DFT results

Zr₆O₁₁ (Pmm2) by r²SCAN (remark: signs depend on the cell's orientation) -> electrons' part of the Pockels coefficient (r51) 2.64 pm/V, electrons' part of the Pockels coefficient (r42) -2.42 pm/V, electrons' part of the Pockels coefficient (r23) -1.75 pm/V, electrons' part of the Pockels coefficient (r13) 1.99 pm/V, electrons' part of the Pockels coefficient (r33) 0.16 pm/V
indium monosulfide (R3m) by r2SCAN and r2SCAN+rVV10 (remark: signs depend on the cell's orientation) -> electrons' part of the Pockels coefficient (r22) -2.53 pm/V, electrons' part of the Pockels coefficient (r33) -0.62 pm/V, electrons' part of the Pockels coefficient (r51) 0.10 pm/V, electrons' part of the Pockels coefficient (r13) 0.09 pm/V
AuAsO₄ (I4̄) by r²SCAN (remark: signs depend on the cell's orientation) -> electrons' part of the Pockels coefficient (r51) 3.05 pm/V, electrons' part of the Pockels coefficient (r41) -3.72 pm/V, electrons' part of the Pockels coefficient (r13) 1.85 pm/V, electrons' part of the Pockels coefficient (r63) -2.26 pm/V
ordered Mg₀.₇₅Hg₀.₂₅Se (Pmn2₁) by r2SCAN and r2SCAN+rVV10 (remark: signs depend on the cell's orientation) -> electrons' part of the Pockels coefficient (r33) -2.37 pm/V, electrons' part of the Pockels coefficient (r13) 1.18 pm/V, electrons' part of the Pockels coefficient (r51) 1.17 pm/V, electrons' part of the Pockels coefficient (r23) 1.15 pm/V, electrons' part of the Pockels coefficient (r42) 1.11 pm/V
ordered AlSb₀.₅P₀.₅ (I4̄2d) by r2SCAN and r2SCAN+rVV10 (remark: signs depend on the cell's orientation) -> electrons' part of the Pockels coefficient (r41) 1.41 pm/V, electrons' part of the Pockels coefficient (r63) 1.41 pm/V
sodalite-type Li₄Be₃P₃O₁₂Br by r²SCAN (remark: signs depend on the cell's orientation) -> electrons' part of the Pockels coefficient (r41) -0.34 pm/V
NbCu₃SeS₃ (R3m) by r²SCAN (remark: signs depend on the cell's orientation) -> electrons' part of the Pockels coefficient (r33) -0.83 pm/V, electrons' part of the Pockels coefficient (r13) 0.74 pm/V, electrons' part of the Pockels coefficient (r51) 0.73 pm/V, electrons' part of the Pockels coefficient (r22) 0.53 pm/V
RhSbO4 (I41md) by r²SCAN (remark: signs depend on the cell's orientation) -> electrons' part of the Pockels coefficient (r33) 4.46 pm/V, electrons' part of the Pockels coefficient (r13) 3.29 pm/V, electrons' part of the Pockels coefficient (r51) 2.78 pm/V
GaBiS₃ (Ama2) by r2SCAN and r2SCAN+rVV10 (remark: signs depend on the cell's orientation) -> electrons' part of the Pockels coefficient (r23) -1.83 pm/V, electrons' part of the Pockels coefficient (r42) -1.39 pm/V, electrons' part of the Pockels coefficient (r51) -0.97 pm/V, electrons' part of the Pockels coefficient (r33) 0.68 pm/V, electrons' part of the Pockels coefficient (r13) -0.89 pm/V
ordered In₀.₂Al₀.₈Sb (Imm2) by r2SCAN and r2SCAN+rVV10 (remark: signs depend on the cell's orientation) -> electrons' part of the Pockels coefficient (r42) -3.06 pm/V, electrons' part of the Pockels coefficient (r23) -3.05 pm/V, electrons' part of the Pockels coefficient (r51) 2.89 pm/V, electrons' part of the Pockels coefficient (r13) 2.90 pm/V, electrons' part of the Pockels coefficient (r33) -0.07 pm/V
Mg2CdO3 (Cc) by r²SCAN (remark: signs depend on the cell's orientation) -> electrons' part of the Pockels coefficient (r33) -1.94 pm/V, electrons' part of the Pockels coefficient (r11) 0.74 pm/V, electrons' part of the Pockels coefficient (r62) -0.81 pm/V, electrons' part of the Pockels coefficient (r21) -0.81 pm/V, electrons' part of the Pockels coefficient (r13) 0.33 pm/V, electrons' part of the Pockels coefficient (r23) 0.35 pm/V
α-Hg3S2Cl2 (I213) by r2SCAN and r2SCAN+rVV10 (remark: signs depend on the cell's orientation) -> electrons' part of the Pockels coefficient (r41) 0.06 pm/V
copper tungsten selenide (I4̄2m) by r2SCAN and r2SCAN+rVV10 (remark: signs depend on the cell's orientation) -> electrons' part of the Pockels coefficient (r41) -3.87 pm/V, electrons' part of the Pockels coefficient (r63) -2.91 pm/V
GaNd₃O₆ (Cmc2₁) by r²SCAN (remark: signs depend on the cell's orientation) -> electrons' part of the Pockels coefficient (r33) 0.59 pm/V, electrons' part of the Pockels coefficient (r51) -0.38 pm/V, electrons' part of the Pockels coefficient (r23) -0.31 pm/V, electrons' part of the Pockels coefficient (r13) -0.39 pm/V, electrons' part of the Pockels coefficient (r42) -0.30 pm/V
silver sulphate (I4̄2m) by r²SCAN (remark: signs depend on the cell's orientation) -> electrons' part of the Pockels coefficient (r63) -0.22 pm/V, electrons' part of the Pockels coefficient (r41) -0.22 pm/V
ordered HfSe₁.₅S₁.₅ (Pm) by r2SCAN and r2SCAN+rVV10 (remark: signs depend on the cell's orientation) -> electrons' part of the Pockels coefficient (r11) 4.12 pm/V, electrons' part of the Pockels coefficient (r51) -0.87 pm/V, electrons' part of the Pockels coefficient (r13) -0.48 pm/V, electrons' part of the Pockels coefficient (r62) 0.04 pm/V, electrons' part of the Pockels coefficient (r33) -0.66 pm/V, electrons' part of the Pockels coefficient (r31) -0.49 pm/V
half-Heusler TiPtGe (F-43m) by r²SCAN (remark: signs depend on the cell's orientation) -> electrons' part of the Pockels coefficient (r41) 0.17 pm/V
MgAl2Te4 (I-42m) by r2SCAN and r2SCAN+rVV10 (remark: signs depend on the cell's orientation) -> electrons' part of the Pockels coefficient (r63) 1.83 pm/V, electrons' part of the Pockels coefficient (r41) 1.94 pm/V
ordered Mg₀.₂₅Zn₀.₇₅Se (I4̄2m) by r²SCAN (remark: signs depend on the cell's orientation) -> electrons' part of the Pockels coefficient (r63) 1.90 pm/V, electrons' part of the Pockels coefficient (r41) 1.90 pm/V
ordered Ge₀.₂₅Si₀.₇₅O₂ (P3₂21) by r²SCAN (remark: signs depend on the cell's orientation) -> electrons' part of the Pockels coefficient (r11) -0.39 pm/V, electrons' part of the Pockels coefficient (r41) 0.00 pm/V
CdBeO2 (I-42d) by r²SCAN (remark: signs depend on the cell's orientation) -> electrons' part of the Pockels coefficient (r63) 0.89 pm/V, electrons' part of the Pockels coefficient (r41) 0.90 pm/V
rubidium iodate (R3m) by r²SCAN (remark: signs depend on the cell's orientation) -> electrons' part of the Pockels coefficient (r33) -2.98 pm/V, electrons' part of the Pockels coefficient (r51) -2.61 pm/V, electrons' part of the Pockels coefficient (r13) -2.25 pm/V, electrons' part of the Pockels coefficient (r22) 1.36 pm/V
Al₃YCaO₇ (P2₁) by r²SCAN (remark: signs depend on the cell's orientation) -> electrons' part of the Pockels coefficient (r63) -0.12 pm/V, electrons' part of the Pockels coefficient (r32) 0.01 pm/V, electrons' part of the Pockels coefficient (r52) -0.12 pm/V, electrons' part of the Pockels coefficient (r22) -0.12 pm/V, electrons' part of the Pockels coefficient (r41) -0.12 pm/V, electrons' part of the Pockels coefficient (r43) 0.01 pm/V
SnMgAg₂S₄ (I4̄) by r²SCAN (remark: signs depend on the cell's orientation) -> electrons' part of the Pockels coefficient (r63) -1.39 pm/V, electrons' part of the Pockels coefficient (r41) -1.43 pm/V, electrons' part of the Pockels coefficient (r51) 0.21 pm/V, electrons' part of the Pockels coefficient (r13) 0.20 pm/V